DFT results

[r2SCAN meta-GGA] monoclinic Na2CuBi3ZrS8 [C2/m]: mean electron mass = 0.28 m_e
[LDA+U] ScTiTaO6 [P-31c]: mean electron mass = 1.46 m_e
[r²SCAN+D3(BJ)] rhombohedral stannic sulfide (SnS2) [R-3m], ε_biax = +0.5% in the (10-10) plane: mean electron mass = 0.56 m_e
[r²SCAN+D4] Zn3P2O8 [P-1], -0.75% uniaxial strain along [010]: mean electron mass = 0.43 m_e
[r2SCAN meta-GGA] monoclinic Ga3Al2N4P [Cm]: mean electron mass = 0.22 m_e
[rVV10] monoclinic C16H12O2 [P21] (remark: doubtful): mean electron mass = 4.58 m_e
[SG4] monoclinic C8H20Cl4Se2Sn [P21/c], P = 2 GPa: mean electron mass = 1.90 m_e
[BLYP+D3(BJ)] monoclinic Mg3HgZn2S6 [Cm]: mean electron mass = 0.22 m_e
[PBEsol+D3] orthorhombic AuS2Cl [C2221]: mean electron mass = 0.43 m_e
[DFT (PBEsol)] CaTiIrGa [F-43m]: mean electron mass = 0.96 m_e
[r²SCAN+rVV10] rhombohedral SrAsH [R3m], ε_biax = +1.5% in the (0001) plane: mean electron mass = 0.38 m_e
[DFT (PBEsol)] monoclinic ScY2AlGaN5 [Cm] (remark: doubtful): mean electron mass = 1.01 m_e